| formula | symmetry | method | result |
|---|---|---|---|
| SnTaS$_{2}$ (tin tantalum sulfide) | No. 194 | r2SCAN+rVV10 | signed spin polarisation of the current (majority +, minority −) 0.00 %; √⟨v_F²⟩ 8.45 10⁵ m/s; smallest principal value of the plasma frequency tensor 2.51 eV; ρλ product 25.8 10⁻¹⁶ Ω m²; ρλ figure of merit along the optimum axis 19.8 10⁻¹⁶ Ω m²; ρλ along the worst axis 65.9 10⁻¹⁶ Ω m² |
| Ag2Br3 | R-3c | r2SCAN+rVV10 | signed spin polarisation of the current (majority +, minority −) 0.00 %; √⟨v_F²⟩ 1.84 10⁵ m/s; smallest principal value of the plasma frequency tensor 1.92 eV; ρλ product 21.5 10⁻¹⁶ Ω m²; ρλ figure of merit along the optimum axis 16.9 10⁻¹⁶ Ω m²; ρλ along the worst axis 24.9 10⁻¹⁶ Ω m² |
| Ta$_{3}$Al intermetallic | No. 63 | r2SCAN | signed spin polarisation of the current (majority +, minority −) 0.00 %; smallest principal value of the plasma frequency tensor 2.61 eV; ω$_{p}$ (maximum over directions) 3.22 eV; ρλ product 23.4 10⁻¹⁶ Ω m²; ρλ figure of merit along the optimum axis 19.6 10⁻¹⁶ Ω m²; ρλ along the worst axis 27.3 10⁻¹⁶ Ω m² |
| TiAl$_{4}$C$_{4}$ (titanium aluminum carbide) | No. 164 | r2SCAN | signed spin polarisation of the current (majority +, minority −) 0.00 %; smallest principal value of the plasma frequency tensor 1.23 eV; ω$_{p}$ (maximum over directions) 1.66 eV; ρλ product 55.6 10⁻¹⁶ Ω m²; ρλ figure of merit along the optimum axis 49.2 10⁻¹⁶ Ω m²; ρλ along the worst axis 75.4 10⁻¹⁶ Ω m² |
| TaO | Pm-3m | r2SCAN | signed spin polarisation of the current (majority +, minority −) 0.00 %; smallest principal value of the plasma frequency tensor 5.32 eV; ω$_{p}$ (maximum over directions) 5.32 eV; ρλ product 12.8 10⁻¹⁶ Ω m²; ρλ figure of merit along the optimum axis 12.8 10⁻¹⁶ Ω m²; ρλ along the worst axis 12.8 10⁻¹⁶ Ω m² |
| TiRu$_{6}$P$_{4}$ (titanium ruthenium phosphide) | No. 187 | r2SCAN | signed spin polarisation of the current (majority +, minority −) 0.00 %; smallest principal value of the plasma frequency tensor 1.76 eV; ω$_{p}$ (maximum over directions) 3.99 eV; ρλ product 22.8 10⁻¹⁶ Ω m²; ρλ figure of merit along the optimum axis 11.0 10⁻¹⁶ Ω m²; ρλ along the worst axis 49.0 10⁻¹⁶ Ω m² |
| NbAu$_{3}$ intermetallic | No. 139 | r2SCAN+rVV10 | signed spin polarisation of the current (majority +, minority −) 0.00 %; √⟨v_F²⟩ 5.30 10⁵ m/s; smallest principal value of the plasma frequency tensor 4.05 eV; ρλ product 15.7 10⁻¹⁶ Ω m²; ρλ figure of merit along the optimum axis 15.6 10⁻¹⁶ Ω m²; ρλ along the worst axis 15.8 10⁻¹⁶ Ω m² |
| ScTi$_{3}$N$_{4}$ (scandium titanium nitride) | No. 65 | r2SCAN | signed spin polarisation of the current (majority +, minority −) 0.00 %; smallest principal value of the plasma frequency tensor 5.92 eV; ω$_{p}$ (maximum over directions) 6.03 eV; ρλ product 8.6 10⁻¹⁶ Ω m²; ρλ figure of merit along the optimum axis 8.5 10⁻¹⁶ Ω m²; ρλ along the worst axis 8.7 10⁻¹⁶ Ω m² |
| Pt$_{3}$Cd$_{2}$ intermetallic | No. 155 | r2SCAN | signed spin polarisation of the current (majority +, minority −) 0.00 %; smallest principal value of the plasma frequency tensor 3.54 eV; ω$_{p}$ (maximum over directions) 3.72 eV; ρλ product 16.1 10⁻¹⁶ Ω m²; ρλ figure of merit along the optimum axis 13.4 10⁻¹⁶ Ω m²; ρλ along the worst axis 18.0 10⁻¹⁶ Ω m² |
| NaSr4Ge3 | I4/mcm | r2SCAN | signed spin polarisation of the current (majority +, minority −) 0.00 %; smallest principal value of the plasma frequency tensor 0.99 eV; ω$_{p}$ (maximum over directions) 1.87 eV; ρλ product 46.7 10⁻¹⁶ Ω m²; ρλ figure of merit along the optimum axis 39.4 10⁻¹⁶ Ω m²; ρλ along the worst axis 73.9 10⁻¹⁶ Ω m² |
| HfTa2N | P4/nmm | r2SCAN | signed spin polarisation of the current (majority +, minority −) 0.00 %; smallest principal value of the plasma frequency tensor 3.79 eV; ω$_{p}$ (maximum over directions) 5.19 eV; ρλ product 11.3 10⁻¹⁶ Ω m²; ρλ figure of merit along the optimum axis 10.0 10⁻¹⁶ Ω m²; ρλ along the worst axis 15.6 10⁻¹⁶ Ω m² |
| Zr$_{2}$PS | No. 160 | r2SCAN | signed spin polarisation of the current (majority +, minority −) 0.00 %; smallest principal value of the plasma frequency tensor 4.02 eV; ω$_{p}$ (maximum over directions) 4.63 eV; ρλ product 12.4 10⁻¹⁶ Ω m²; ρλ figure of merit along the optimum axis 9.9 10⁻¹⁶ Ω m²; ρλ along the worst axis 14.2 10⁻¹⁶ Ω m² |
| Sc$_{2}$OsAu intermetallic | No. 225 | r2SCAN | signed spin polarisation of the current (majority +, minority −) 0.00 %; smallest principal value of the plasma frequency tensor 5.90 eV; ω$_{p}$ (maximum over directions) 5.90 eV; ρλ product 9.7 10⁻¹⁶ Ω m²; ρλ figure of merit along the optimum axis 9.7 10⁻¹⁶ Ω m²; ρλ along the worst axis 9.7 10⁻¹⁶ Ω m² |
| TiWB2 | Amm2 | r2SCAN | signed spin polarisation of the current (majority +, minority −) 0.00 %; smallest principal value of the plasma frequency tensor 3.15 eV; ω$_{p}$ (maximum over directions) 4.02 eV; ρλ product 20.3 10⁻¹⁶ Ω m²; ρλ figure of merit along the optimum axis 17.5 10⁻¹⁶ Ω m²; ρλ along the worst axis 26.8 10⁻¹⁶ Ω m² |
| pentavanadium trisilicide | No. 140 | r2SCAN | signed spin polarisation of the current (majority +, minority −) 0.00 %; smallest principal value of the plasma frequency tensor 1.89 eV; ω$_{p}$ (maximum over directions) 2.19 eV; ρλ product 26.8 10⁻¹⁶ Ω m²; ρλ figure of merit along the optimum axis 26.5 10⁻¹⁶ Ω m²; ρλ along the worst axis 26.9 10⁻¹⁶ Ω m² |
| WC-type VN | P-6m2 | r2SCAN | signed spin polarisation of the current (majority +, minority −) 0.00 %; smallest principal value of the plasma frequency tensor 1.49 eV; ω$_{p}$ (maximum over directions) 1.69 eV; ρλ product 62.5 10⁻¹⁶ Ω m²; ρλ figure of merit along the optimum axis 57.5 10⁻¹⁶ Ω m²; ρλ along the worst axis 75.7 10⁻¹⁶ Ω m² |